Sn_Zn + H near the interface of amorphous Al2O3 on amorphous InGaZn4O7, in the amorphous InGaZn4O7, 6.8 Å away from interface 1 by HISS (remark: one site in one model; one charge is only metastable; the glass itself may hold the carrier; the same calculation in HSE06 missed its lab check) → +3/+2 CTL referenced to the VBM of amorphous InGaZn4O7 3.57 eV
N_O in Mo(110)/m-HfO2(010)/Mo(110) (O excess of 5.6 nm⁻²), distance to the outermost electrode plane 9.9 Å, interface 1, in HfO2 (monoclinic), coordination 3 Hf, sheet density 9.4×10¹³ cm⁻² by DFT (r2SCAN) (remark: one site in one model) → defect charge state q at the Fermi level of the electrode -1 e, defect-induced gain in Bader electrons of the electrode -0.37, Q_Bader(N) -1.67 e, d(N–Hf), shortest bond of the N atom 1.98 Å
RhCl(CO)2* → RhCl(CO)* + CO* on Rh(111) precovered with 6.0 H atoms/nm², cell cross-section 1.01 nm^2 by rev-vdW-DF2 (remark: this method missed its lab check on clean surfaces' barriers; the saddle has no imaginary mode on a rigid slab; the saddle is mainly another motion than the bond's breaking) → reaction barrier measured from the adsorbed reactant 0.13 eV, transition-state energy relative to the gas-phase reactant -3.24 eV, coverage-induced shift of the transition-state energy from its clean-surface value, both relative to the gas phase 0.05 eV
low-density a-InGaZnO4 (ρ = 4.75 g/cm³), O atom (of a hydroxyl; neighbours Zn at 2.08 Å (which has 4 O), Zn at 2.13 Å (4 O), In at 2.17 Å (5 O); H at 0.971 Å; 0.97 Å from the defect) at interstitial H (charge -1; as a hydroxyl; nearest metals Zn at 2.5 Å, In at 2.6 Å, Zn at 2.6 Å, In at 3.0 Å and Zn at 3.0 Å) by LAK on r2SCAN geometries (remark: such values missed their lab check; a learned potential made the glass; it may ionize in a larger cell; metals trap two of the electrons, and in HSE06 such forms are almost never as stable as charge +1) → electric quadrupole coupling constant C_Q of the O-17 nucleus -6.64 MHz, EFG asymmetry parameter η 0.47
the reaction Co(tmeda)* → Co(CH3N(CH2)CH2CH2N(CH3)CH3)* + H* on Co/Si-terminated CoSi(100), tmeda: tetramethylethylenediamine by harmonic transition-state theory on rev-vdW-DF2 (remark: this method missed its lab check on barriers) → log10(k_1/s⁻¹), forward step, T = 200 °C 8.0, log10(k_1/s⁻¹), forward step, T = 300 °C 8.7, log10(k_1/s⁻¹), forward step, T = 400 °C 9.3, log10(k_rev/s⁻¹) at 300 °C, per site at unit coverages 6.7
strontium- and tin-codoped wurtzite GaN, with 12.5% and 12.5% of cation sites occupied, respectively, zero stress, one Ga36Sr6Sn6N48 special quasirandom structure (SQS), single-domain by hybrid DFT (HSE06) (remark: the same calculation in r2SCAN+rVV10 missed its lab check) → piezoelectric modulus d33 4.2 pm/V, piezoelectric modulus d31 -2.0 pm/V, piezoelectric modulus d15 -4.1 pm/V, d33,f piezo coefficient of a clamped thin film (c-axis direction) 2.77 pm/V
gaseous tris(acetylacetonato)rhodium (Rh(acac)3), C atom (bonded to 3 H and C; one of 6 alike), isolated molecule by PBEsol ΔSCF on r2SCAN+rVV10 geometries (remark: its lab check passed, but lacked some of these elements) → C 1s binding energy (referenced to the vacuum level, calibrated to one measured line) 290.35 eV, C 1s CLS relative to C coordinated to 4 H in an isolated CH4 molecule -0.49 eV
reaction Ti(cyclo[CCHCHCHCH])(N(CH3)2)3* → Ti(N(CH3)2)3* + cyclo[CCHCHCHCH]* on Si-terminated C54-TiSi2(111) by r2SCAN+rVV10//rev-vdW-DF2 (remark: the same calculation in rev-vdW-DF2 missed its lab check; the surface itself rearranges; DFT didn't follow the whole path) → reaction barrier measured from the adsorbed reactant 0.87 eV
gas-phase protolysis Ir(EtCp)(chd) + N2H4 → Ir(NH2NH)(chd) + EtCpH, EtCpH: 1-ethylcyclopentadiene, chd: 1,3-cyclohexadiene by ωB97M-V//ωB97X-D3(BJ) → Eckart κ(T) for the highest transition state at T = 100 °C 1, Eckart κ(T) for the highest transition state at T = 200 °C 1, Eckart κ(T) for the highest transition state at T = 300 °C 1, Eckart κ(T) for the highest transition state at T = 400 °C 1
amorphous indium gallium zinc oxide (In:Ga:Zn = 10:1:1 in atomic ratio) with interstitial hydrogen, Δμ = 0 relative to ½H2, E_F = CBM, sample 2 with 177 atoms by DD-PBE0 (remark: a learned potential made the glass; not checked against measurements) → E_f at the most stable site (q = +1) -1.49 eV, E_form at the most stable site (q = -1, hydride only for q = -1) 0.44 eV
interstitial C at the asymmetric 53° (12 -10 -2 3)/(-4 -6 10 13) grain boundary in hcp Ru, position 64 in the MLIP stability order of 123 sites (most stable = 1), coverage of 0.77 solute atoms per nm² by RPBE (remark: not checked against measurements) → solute segregation energy with respect to the most stable solute site in bulk Ru (negative for attraction) -0.31 eV
the gas-phase dissociation RuI(CO)3 → RuI(CO)2 + CO by CCSD(T)//ωB97X-D3(BJ) (remark: not checked against measurements) → BDE(0 K) 1.29 eV
gas-phase dissociation ZnMe(CF3) → ZnMe + CF3 by r2SCAN-D4//ωB97X-D3(BJ) (remark: not checked against measurements) → BDE(0 K) 2.99 eV
amorphous In-Ga oxide (In:Ga = 3:1), O atom (bonded to 3 In and 1 Ga; to 2 In and 1 Ga without the defect; 2.71 Å from the defect) at interstitial H (charge -1; as H on metal; nearest metals Ga at 1.5 Å, In at 2.3 Å, In at 2.5 Å, In at 3.3 Å and Ga at 3.4 Å) by HSE06 on r2SCAN geometries (remark: such values missed their lab check; a learned potential made the glass; usually not the lowest form at this charge; includes a lasting rearrangement of the glass) → electric quadrupole coupling constant C_Q of the O-17 nucleus 3.69 MHz
the gas-phase dissociative ionization e⁻ + ZnClBr → ZnCl + Br⁺ + 2 e⁻ by B2GP-PLYP-D3(BJ)//ωB97X-D3(BJ) (remark: not checked against measurements) → thermodynamic threshold energy at 0 K 15.47 eV
gas-phase electron-impact dissociative ionization BCl(AsH3) + e⁻ → AsH3⁺ + BCl + 2e⁻ by B2GP-PLYP-D3(BJ)//ωB97X-D3(BJ) (remark: not checked against measurements; the neutral has a lower form) → thermodynamic threshold energy at 0 K 9.70 eV
non-crystalline In–Ga–Zn oxide with [In]:[Ga]:[Zn] = 5:1:3, O atom (bonded to 4 In; to 3 In without the defect; 3.86 Å from the defect) at an O vacancy holding two H (charge +2; as one H on metal and a hydroxyl; the missing O was bonded to 2 In and 1 Zn; nearest metals In at 2.0 Å, In at 2.1 Å, Zn at 2.3 Å, In at 3.2 Å and Zn at 3.3 Å) by DFT (r2SCAN) (remark: such values missed their lab check; a learned potential made the glass) → electric quadrupole coupling constant C_Q of the O-17 nucleus 2.04 MHz, EFG asymmetry parameter η 0.33
Au5Ba [P6/mmm, #191], geometry optimized at the r²SCAN level by PBEsol + Boltzmann transport with a constant mean free path (remark: not checked against measurements) → transverse orbital magnetoresistance Δρ/ρ at Bλ = 100 T nm (averaged over three axes) 3.4 %, transverse orbital magnetoresistance Δρ/ρ at Bλ = 1000 T nm (averaged over three axes) 70 %, orbital contribution to the longitudinal magnetoresistance at Bλ = 100 T nm, averaged over x, y and z 1.8 %, orbital contribution to the longitudinal magnetoresistance at Bλ = 1000 T nm, averaged over x, y and z 29 %
V_O in TiN(001)/a-SiO2/TiN(001) with 1.7×10¹⁴ cm⁻² extra O, amorphous SiO2 region, 10.1 Å away from the last atomic plane of the electrode at interface 1, bonded to 2×Si, 8.6×10¹³ cm⁻² by DFT (r2SCAN) (remark: one site in one model; not checked against measurements) → formation energy at the Fermi energy of the electrode, using the O2 molecule as the chemical potential reference 6.15 eV, ΔE_scav for this O taking an inner N site of the electrode, with the N displaced towards or into the interface, negative if favorable 4.26 eV, E_scav(O), this site → pre-existing V_N in the electrode (negative = exothermic) 1.45 eV, interface segregation energy of O from this site, nearer interface (negative if favourable) 2.19 eV
fourth transition state in the aqueous cleavage of the Si-O bond of Si(OSiH3)(OH)2-OSiH3 (a cluster model of SiO2) by water, 3 further explicit waters, in pure water, associative path; at this point: Si-O breaks by B3LYP-D4/C-PCM → Si–O distance to the leaving group 2.278 Å, absolute value of the imaginary frequency 142 cm⁻¹
atomic O adsorbed on hydroxylated hexagonal La2O3(0001), with 10.0 OH per nm², coverage 0.83 per nm² by r2SCAN+rVV10 (remark: one of several forms of this termination; the surface is metastable, as it has a lower form; a bond of the surface opens) → d_min(O_ads-La_surf) 2.23 Å
D022 TaAl3, D0₂₂ phase by hybrid DFT (HSE06) (remark: not checked against measurements) → total Fermi surface area, summed over both spins 4.26 Å⁻², average Fermi velocity 5.69 ×10⁵ m/s, DOS at E_F 0.116 states/(eV atom)
the gas-phase dissociative electron attachment e⁻ + TaCl4(OEt) → TaCl4 + OEt⁻ by ωB97M-V//ωB97X-D3(BJ) (remark: not checked against measurements) → thermodynamic threshold energy at 0 K 2.43 eV
one N atom replacing one O atom in amorphous In-Ga-Zn oxide (In:Ga:Zn atomic ratio 2:2:1), on a threefold O site with Ga (1.83, 1.99 Å) and In (2.14 Å) neighbors in the defect-free host, Fermi energy at the conduction band edge, with respect to ½N2 and ½O2 by DFT (r2SCAN) (remark: a learned potential made the glass; not checked against measurements, and a related check on crystals missed; a single hole may be bound too weakly; one site in one model) → E_f (q = 0) 4.46 eV
HNEtMe adsorbed on bare W(110), molecular adsorption, coverage 0.88 nm⁻² by vdW-DF2 (remark: the same calculation in r2SCAN+rVV10 missed its lab check) → E_ad (negative values indicate attraction to the surface) -1.00 eV
gaseous Os(PF3)3 by ωB97M(2)//PBE0-D3(BJ) (remark: a ground state's spin is unsure) → E(triplet) − E(singlet) 31.4 kJ/mol
the gas-phase reaction Ti(C5Me5)F3 → Ti(C5Me5)F2 + F by PBE0-D3(BJ) → BDE at 298 K 522.5 kJ/mol, reaction entropy at 298 K and 1 bar 144 J/(mol K)
the gas-phase dissociative ionization e⁻ + GeF2Cl → GeF2⁺ + Cl + 2 e⁻ by PBE0-D3(BJ)//ωB97X-D3(BJ) (remark: not checked against measurements) → thermodynamic threshold energy at 0 K 13.16 eV
rhombohedral BaTiO3 [R3m], B on Ba's site by DD-RSH-CAM → distance between B and its nearest neighbor O in the +1 charge state 1.37 Å, magnitude of the B displacement from its lattice site for defect charge +1 1.78 Å, distance between B and its nearest neighbor O in the 0 charge state 1.37 Å, magnitude of the B displacement from its lattice site for defect charge 0 1.77 Å
free-standing monolayer h-BN hosting Zn at one B site beside one missing N atom by dielectric-dependent range-separated hybrid r2SCAN (remark: the conduction band edge is a weakly bound state; such values missed their lab check) → transition level ε(+1/0) measured down from the CBM 7.22 eV, transition level ε(0/-1) measured down from the CBM 1.70 eV
tetragonal (P42/nmc) HfO2:Ca with Ca at a cation-site fraction of 3.12% and compensating V_O at an O-site fraction of 1.56%, epitaxially strained to the (111) plane of the polar phase at -1% biaxial strain, in its own lowest-energy orientation, single Hf31CaO63 SQS by r2SCAN+rVV10 (remark: the tetragonal cell is distorted, and is tetragonal only on average) → ρ 10.331 g/cm³, effective infrared-active mode frequency 239 cm⁻¹
gas-phase ion-pair formation e⁻ + Zr(NH2)3(NMe2) → Zr(NH2)3⁺ + NMe2⁻ + e⁻ by r2SCAN-D4//ωB97X-D3(BJ) (remark: not checked against measurements) → thermodynamic threshold energy at 0 K 8.82 eV